Calculations on an inhibitor layer of p-toluidine (bound by toluidine + OH* → C7H8N* + H2O) on amorphous HfO2 with 6.7 OH per nm² (1.19 nm² cell) with ωB97M-V//r2SCAN+rVV10 (remark: r2SCAN+rVV10 missed its lab check on layers' densities and losses; one patch of a glass that a learned potential made) yield a reaction energy per added molecule from 0 to 0.8 per nm² of 0.17 eV. With r2SCAN+rVV10, we obtain for an inhibitor layer of (dimethylamino)dimethyl(3,3,3-trifluoropropyl)silane (bound by SiMe2(C2H4CF3)(NMe2) → SiC6H13NF3* + CH3*) on clean W(110) (1.48 nm² cell) (remark: this method missed its lab check on layers' densities and losses; this form may be reached only by further steps) a reaction energy per added molecule from 0 to 0.7 per nm² of -3.08 eV. With rev-vdW-DF2//r2SCAN+rVV10, we obtain for an inhibitor layer of benzenethiol (bound by PhSH → C6H5S* + ½ H2) on bare Ru(0001) (1.57 nm² cell) (remark: r2SCAN+rVV10 missed its lab check on layers' densities and losses) a reaction energy per added molecule from 0 to 0.6 per nm² of -4.14 eV. Calculations on an inhibitor layer of CF3C2H4SH (bound by CF3C2H4SH → C3H4SF3* + ½ H2) on bare TiN(100) (1.78 nm² cell) with r2SCAN+rVV10 (remark: this method missed its lab check on layers' densities and losses) yield a reaction energy per added molecule from 0 to 0.6 per nm² of -1.69 eV.